Simulation summary

According to r2SCAN+rVV10, LaPS4 in I41/acd has a lowest optical phonon frequency ω_opt(Γ) of 47 cm⁻¹, a highest phonon frequency at Γ with the non-analytical term correction of 589 cm⁻¹, a lowest IR-active phonon frequency of 100 cm⁻¹ and a birefringence in the static limit of 0.26.

According to r2SCAN+rVV10, AuNa3S2 in R-3c has a lowest optical phonon frequency ω_opt(Γ) of 58 cm⁻¹ and a highest phonon frequency at Γ with the non-analytical term correction of 384 cm⁻¹.

According to r2SCAN+rVV10, MoRb2Se4 in Pnma has a lowest optical phonon frequency ω_opt(Γ) of -11 cm⁻¹ and a highest phonon frequency at Γ with the non-analytical term correction of 364 cm⁻¹.

According to r2SCAN+rVV10, TaAg3Te4 in P-43m has a lowest optical phonon frequency ω_opt(Γ) of 34 cm⁻¹ and a highest vibrational frequency of 201 cm⁻¹.

At the r2SCAN+rVV10 level, CsN3 in C2/m shows a lowest optical phonon frequency ω_opt(Γ) of 107 cm⁻¹ and a highest phonon frequency at Γ with the non-analytical term correction of 2169 cm⁻¹.

At the r2SCAN+rVV10 level, Na2S in R3m shows a lowest optical phonon frequency ω_opt(Γ) of 68 cm⁻¹, a highest phonon frequency at Γ with the non-analytical term correction of 310 cm⁻¹ and an average polar-mode frequency ⟨ω⟩ of 156 cm⁻¹.

At the r2SCAN+rVV10 level, Bi4O7 in P212121 shows a lowest optical phonon frequency ω_opt(Γ) of 40 cm⁻¹, a highest phonon frequency at Γ with the non-analytical term correction of 657 cm⁻¹ and an average polar-mode frequency ⟨ω⟩ of 77 cm⁻¹.

According to r2SCAN+rVV10, HgK2F4 in I4/mmm has a lowest optical phonon frequency ω_opt(Γ) of -70 cm⁻¹ and a highest phonon frequency at Γ with the non-analytical term correction of 463 cm⁻¹.

At the r2SCAN+D4 level, HoOI in P4/nmm shows a lowest optical phonon frequency ω_opt(Γ) of 53 cm⁻¹, a highest phonon frequency at Γ with the non-analytical term correction of 568 cm⁻¹ and a minimum principal static dielectric constant ε_s,min of 5.54.

According to r2SCAN+rVV10, AlNaSe2 in Fdd2 has a lowest optical phonon frequency ω_opt(Γ) of 59 cm⁻¹, a highest phonon frequency at Γ with the non-analytical term correction of 431 cm⁻¹ and an average polar-mode frequency ⟨ω⟩ of 126 cm⁻¹.

According to r2SCAN+rVV10, Hf2Te4O11Cl2 in P-1 has a lowest optical phonon frequency ω_opt(Γ) of 47 cm⁻¹, a highest phonon frequency at Γ with the non-analytical term correction of 948 cm⁻¹ and a minimum principal static dielectric constant ε_s,min of 10.30.

At the r2SCAN+rVV10 level, NaLi4I5 in Cmc21 shows a lowest optical phonon frequency ω_opt(Γ) of 9 cm⁻¹ and a highest phonon frequency at Γ with the non-analytical term correction of 334 cm⁻¹.

According to r2SCAN, MgRh4Ir4 in I4/mmm has a lowest optical phonon frequency ω_opt(Γ) of 104 cm⁻¹ and a frequency of the highest optical mode at q = 0 neglecting LO–TO splitting of 318 cm⁻¹.

At the r2SCAN+rVV10 level, PbI2 in Pnma shows a lowest optical phonon frequency ω_opt(Γ) of 12 cm⁻¹, a highest phonon frequency at Γ with the non-analytical term correction of 120 cm⁻¹ and an average polar-mode frequency ⟨ω⟩ of 42 cm⁻¹.

At the r2SCAN+rVV10 level, CuLaPbS3 in Cmcm shows a lowest optical phonon frequency ω_opt(Γ) of 2 cm⁻¹ and a highest phonon frequency at Γ with the non-analytical term correction of 296 cm⁻¹.

At the r2SCAN+rVV10 level, Sn3SeI2Br2 in P-3m1 shows a lowest optical phonon frequency ω_opt(Γ) of 16 cm⁻¹, a highest phonon frequency at Γ with the non-analytical term correction of 165 cm⁻¹ and an average polar-mode frequency ⟨ω⟩ of 43 cm⁻¹.